Calculations on monoclinic Cu2GeS3 with PBEsol yield an average of the 4 shortest interatomic distances from the S site of 2.275 angstrom.
With PBEsol, we obtain for monoclinic ordered Cd0.6Hg0.2Zn0.2S (space group Cm) an average of the 4 shortest interatomic distances from the S site of 2.487 angstrom.
Calculations on monoclinic ordered Cd0.5Hg0.5S (space group Cm) with PBEsol yield an average of the 4 shortest interatomic distances from the S site of 2.533 angstrom.
Calculations on monoclinic ordered Mg0.375Zn0.625S (space group Pm) with r²SCAN yield an average of the 4 shortest interatomic distances from the S site of 2.378 angstrom.
Calculations on monoclinic copper cadmium gallium sulfide CuCd2GaS4 (space group Cm) with PBE yield an average of the 4 shortest interatomic distances from the S site of 2.455 angstrom.
Calculations on Au2SnS3 (space group Imm2) (on the lattice of Au2SnSe3) with PBEsol (remark: doubtful: the cells may differ in a second way, such as a distortion that only some of them made, so their differences needn't come from the stated change) yield an average of the 4 shortest interatomic distances from the S site of 2.645 angstrom.
Calculations on SSi3O8 (space group C2) with PBEsol yield an average of the 4 shortest interatomic distances from the S site of 1.722 angstrom.
With PBE, we obtain for MgZn5S6 (space group Cm) an average of the 4 shortest interatomic distances from the S site of 2.378 angstrom.